First-principles data

* hydroxylated α-Al2O3(0001) with 15.3 bridging OH per nm², reaction O-H* + O-Y(OH)2* → (O)2Y(OH)* + H2O (condensation; following O-H* + YCp3 → O-Y(C5H5)2* + CpH and then O-Y(C5H5)2* + H2O → O-Y(C5H5)(OH)* + CpH and then O-Y(C5H5)(OH)* + H2O → O-Y(OH)2* + CpH; the grafted Y is bonded to one O and two OH of the surface), calculated in a cell of 1.37 square nanometers: HSE06-D3(BJ)//r²SCAN+rVV10 (remark: not checked against measurements) activation energy 0.64 eV, back-reaction barrier from the surface-bound products 0.03 eV, effective activation barrier E_eff (maximum height of any state above any preceding state, desorption included) 1.51 eV
* five-coordinate site of GaF3(01-12), ligand transfer F* + SiCl4 → Cl* + SiFCl3, which hands Cl to a top Ga atom (originally bonded to 5 F; already with 2 Cl in place of as many F), simulation cell with a 2.01 nm² cross-section parallel to the surface: RPBE//r²SCAN+rVV10 (remark: r2SCAN+rVV10 missed its lab check on barriers; a higher saddle may lie on the way; other bonds change too) activation barrier from an intermediate 0.89 eV, apparent activation barrier relative to the separated reactants 1.15 eV, energy barrier of the back reaction from the adsorbed products 0.94 eV, max_(i<j) (E_j − E_i) along the reaction path, including desorption 1.15 eV
* otherwise clean GaAs(110) surface, reaction PH3(g) + Cl* → PH2* + HCl(g) (exchange with a surface group; the molecule's H atom bonds to the surface group's Cl atom, and the rest of the molecule stays on the surface) at a surface Ga atom, next to an H-covered As atom, in-plane cell area 1.35 nm²: RPBE//r²SCAN+rVV10 (remark: not checked against measurements; a lower path may exist; the barrier may be largely the molecule's release from another site) E_a from the adsorbed state 1.37 eV, relative energy of the transition state (zero = separated reactants) 1.04 eV, reverse barrier height with respect to the products in their adsorbed state 0.07 eV, ΔE‡_overall, largest rise from any state to a subsequent one, desorption step included 1.37 eV
* β-Si3N4(0001) surface with 6.0 NH2/nm² and 6.0 NH/nm², reaction N-AlMe(NH2)* + NH3 → N-Al(NH2)2* + CH4 (co-reactant's ligand exchange; following N-H* + AlMe3 → N-AlMe2* + CH4 and then N-AlMe2* + NH3 → N-AlMe(NH2)* + CH4; the grafted Al is bonded to one N and two NH2 of the surface), calculated in a cell of 1.50 square nanometers: HSE06-D3(BJ)//r²SCAN+rVV10 with a ωB97M-V cluster correction (remark: r2SCAN+rVV10 missed its lab check on barriers) activation energy E_a measured from the adsorbed state 1.81 eV, transition state energy E_TS referenced to the non-interacting reactants 1.38 eV, reverse activation energy from an intermediate 2.43 eV
* monoclinic HfO2(-111) hydroxylated to 2.3 terminal OH/nm² and 2.3 bridging OH/nm², with 2.3 H2O/nm², reaction O-H* + WF6 → O-WF5* + HF (first ligand exchange), calculated in a cell of 1.31 square nanometers: rev-vdW-DF2//r²SCAN+rVV10 (remark: r2SCAN+rVV10 missed its lab check on barriers; a higher saddle may lie on the way) activation energy E_a measured from the adsorbed state 1.00 eV, transition state energy E_TS referenced to the non-interacting reactants -1.05 eV
* amorphous SiO2 with a surface OH concentration of 4.1 per nm², reaction O-H* + O-SiMe2Cl* → (O)2SiMe2* + HCl (later ligand exchange; following O-H* + SiMe2Cl2 → O-SiMe2Cl* + HCl; the grafted Si is bonded to one O of the surface), cell cross-section 1.45 nm² parallel to the surface: rev-vdW-DF2//r²SCAN+rVV10 (remark: r2SCAN+rVV10 missed its lab check on barriers; one patch of a glass that a learned potential made) activation barrier 1.25 eV, reverse barrier height with respect to the products in their adsorbed state 0.99 eV
* Cl-covered Ge(110), reaction GeCl2(g) + Cl* → GeCl3* (insertion in a surface bond) at a surface Ge atom, cell cross-section 1.36 nm² parallel to the surface: ωB97M-V//r²SCAN+rVV10 with a CCSD(T) cluster correction (remark: not checked against measurements; includes the strain of a crowded layer) E_a from the adsorbed state 1.29 eV, relative energy of the transition state (zero = separated reactants) 0.85 eV, ΔE‡_rev 0.28 eV, ΔE‡_overall, largest rise from any state to a subsequent one 1.29 eV
* amorphous Ta2O5 with 4.7 OH per nm², reaction O-Zr(C5H5)(NMe2)2* + H2O → O-Zr(C5H5)(NMe2)(OH)* + HNMe2 (co-reactant's ligand exchange; following O-H* + ZrCp(NMe2)3 → O-Zr(C5H5)(NMe2)2* + HNMe2; the grafted Zr is bonded to one O of the surface; one surface proton has also moved), 1.27 nm² cell: HSE06-D3(BJ)//r²SCAN+rVV10 (remark: r2SCAN+rVV10 missed its lab check on barriers; a barrierless path may exist; a lower path may exist; one patch of a glass that a learned potential made; the starting surface has a lower form) activation energy from an intermediate 0.63 eV, relative energy of the transition state (zero = separated reactants) -0.53 eV
* H-terminated Ge(001)-(2×1), reaction SiH2Cl2(g) + H* → SiH2Cl* + HCl(g) (exchange with a surface group; the molecule's Si atom gives one of its own H atoms to the leaving group, and takes the surface's) at a surface Sn atom next to Ge, cell cross-section 2.56 nm² parallel to the surface: HSE06-D3(BJ)//r²SCAN+rVV10 (remark: not checked against measurements) E_a from the adsorbed state 1.57 eV, relative energy of the transition state (zero = separated reactants) 1.16 eV, reverse reaction barrier measured from an intermediate 1.39 eV, ΔE‡_overall, largest rise from any state to a subsequent one, desorption step included 1.57 eV
* NH2- and H-covered (10-10) face of GaN (one NH2 on each topmost gallium, one H on each topmost nitrogen), etch step *Ga + *NH + HF(g) + HF(g) → *Ga-F + *NH-H + HF(g) (HF splitting its H-F bond over Ga and NH, with a second HF as the proton's relay), computational cell spanning 0.99 nm² in the surface plane: RPBE//r²SCAN+rVV10 (remark: not checked against measurements; a higher saddle may lie on the way; other bonds change too; the products lie above the transition state; the saddle covers only a later part of the step; the saddle may be that of another motion) E_act (measured from the beginning of the reaction pathway) 0.02 eV, transition state energy E_TS referenced to the free reactants -1.35 eV, ΔE_overall (maximum of later-state minus earlier-state energy, incl. desorption) 1.65 eV
* H/Si(110) at a coverage of one H on every top-layer Si atom, etch step Cl2(g) → Cl (on a further Si) + Cl (on the site's own Si and its neighbour Si), with the surface's Si-Si and Si-Si parted (the first reaction of Cl2 near the Si-Si back bond of (*Si)(*SiH)2SiCl), computational cell spanning 1.25 nm² in the surface plane: rev-vdW-DF2//r²SCAN+rVV10 (remark: r2SCAN+rVV10 missed its lab check on barriers; a lower path may exist; another bond may react more easily) E_a (from the adsorbed state) 0.54 eV, transition state energy E_TS referenced to the free reactants 0.31 eV, backward activation energy E_a,b 0.89 eV, effective activation energy E_a,eff (greatest rise from any state to any later state) 0.54 eV
* m-WO3(001), clean surface, etch step ClF3(g) → ClF (on 1 O) + 2 F (each on 1 W) (ClF3 breaking its Cl-F bond), simulation cell with a 1.08 nm² cross-section parallel to the surface: rev-vdW-DF2//r²SCAN+rVV10 (remark: not checked against measurements; the saddle covers only part of the step; the saddle may be that of another motion) E_a from the adsorbed state 0.58 eV, apparent activation barrier relative to the separated reactants -0.34 eV, activation barrier in the reverse direction 1.16 eV
* clean strained Si(001)-(2×1), ε_∥ = −1.5%, reaction Bi (adatom) + Si (top layer) → Bi (top layer) + Si (adatom) (an adatom's exchange into the top layer), cell cross-section 2.29 nm² parallel to the surface: RPBE//r²SCAN+rVV10 (remark: not checked against measurements; a structure isn't fully relaxed; its electronic state is in doubt; may be too high, as neighbouring dimers tilt alike at a saddle) activation barrier 1.38 eV, ΔE‡_rev 1.29 eV
* CoCl2(10-14) with one added CoCl2 unit, ligand transfer Cl* + Hacac → acac* + HCl, which hands acac to the added Co atom (originally bonded to 4 Cl), 1.49 nm² cell: rev-vdW-DF2//r²SCAN+rVV10 (remark: r2SCAN+rVV10 missed its lab check on barriers; a higher saddle may lie on the way) E_a from the adsorbed state 0.83 eV, apparent activation barrier relative to the separated reactants -0.47 eV, energy barrier of the back reaction from the adsorbed products 0.35 eV, max_(i<j) (E_j − E_i) along the reaction path, including desorption 0.83 eV
* amorphous InGaZnO4 surface with 6.9 OH groups per square nanometer, reaction O-H* + SiHCl3 → O-SiHCl2* + HCl (first ligand exchange), calculated in a cell of 1.16 square nanometers: r²SCAN+rVV10 (remark: this method missed its lab check on barriers; a higher saddle may lie on the way; one patch of a glass that a learned potential made; other bonds change too) activation energy E_a measured from the adsorbed state 1.02 eV, effective activation barrier E_eff (maximum height of any state above any preceding state, desorption included) 1.02 eV
* otherwise H-passivated 4H-SiC(0001) surface with bilayer-high steps, reaction CH3* + H* → CH2* + H2(g) (elimination from an adsorbed fragment; the group's H leaves with the other site's H) at two neighbouring atoms of a step's edge (C-CH3 and C-H), cell cross-section 2.62 nm² parallel to the surface: r²SCAN+rVV10 (remark: not checked against measurements; a lower path may exist; the saddle may be that of another motion) activation barrier 4.12 eV, reverse barrier height with respect to the products in their adsorbed state 0.28 eV
* otherwise clean AlN(10-10), reaction OH* + H* → O* + H2(g) (elimination from an adsorbed fragment; the group's H leaves with the other site's H, and its O atom bonds to that site) at two bonded surface atoms (Al-OH and N-H), calculated in a cell of 1.23 square nanometers: RPBE//r²SCAN+rVV10 (remark: not checked against measurements; its electronic state is in doubt) activation energy 4.66 eV, back-reaction barrier, largest climb from a minimum to a saddle point 0.56 eV
* α-AlF3(01-12) at its fivefold-coordinated site, ligand transfer F* + BCl3 → Cl* + BFCl2, which hands Cl to a top Al atom (originally bonded to 5 F; already with 1 Cl in place of as many F), simulation cell with a 1.92 nm² cross-section parallel to the surface: RPBE//r²SCAN+rVV10 (remark: r2SCAN+rVV10 missed its lab check on barriers; no saddle was found; other bonds change too; the ligand ends on another atom) E_a from the adsorbed state -0.63 eV
* pristine Al(111) surface, reaction MoOCl4 → MoOCl3* + Cl* (dissociative adsorption), cell cross-section 1.10 nm² parallel to the surface: rev-vdW-DF2//r²SCAN+rVV10 (remark: r2SCAN+rVV10 missed its lab check on barriers; a lower path may exist; a structure isn't fully relaxed; the saddle may be that of another motion) E_a from the adsorbed state 0.04 eV, relative energy of the transition state (zero = separated reactants) -3.17 eV, ΔE‡_rev 0.20 eV
* pristine Nb(110) surface, etch step CF4(g) → CF (on 3 Nb) + 3 F (each on 3 Nb) (CF4 breaking its C-F bond), simulation cell with a 1.23 nm² cross-section parallel to the surface: RPBE//r²SCAN+rVV10 (remark: not checked against measurements) E_a from the adsorbed state 1.14 eV, apparent activation barrier relative to the separated reactants 1.25 eV, activation barrier in the reverse direction 6.95 eV, max_(i<j) (E_j − E_i) along the reaction path 1.25 eV
* bare (110) face of rutile TiO2, reaction H2O → OH* + H* (dissociative adsorption), cell cross-section 1.15 nm² parallel to the surface: ωB97M-V//r²SCAN+rVV10 (remark: r2SCAN+rVV10 missed its lab check on barriers; sensitive to the slab's thickness) E_a from the adsorbed state 0.30 eV, relative energy of the transition state (zero = separated reactants) -0.80 eV, ΔE‡_rev 0.52 eV
* fluorine-terminated diamond(100) (2×1), a single F on every dimer atom, etch step (*C)2(*CF)CF + F(g) → (*C)2CF2 + *CF• (F• breaking the C-C dimer bond), simulation cell with a 1.01 nm² cross-section parallel to the surface: HSE06-D3(BJ)//r²SCAN+rVV10 with a ωB97M-V cluster correction (remark: r2SCAN+rVV10 missed its lab check on barriers; semilocal DFT tends to lower or remove radicals' barriers) E_a from the adsorbed state 2.87 eV, apparent activation barrier relative to the separated reactants 2.86 eV, activation barrier in the reverse direction 1.31 eV